Compound & Symmetry & Functional & Remark & Magnetization M [μB/atom] \\
\hline
NiPd3Au6 & C2/m & r²SCAN & the magnetic order is undecided & 0.00 \\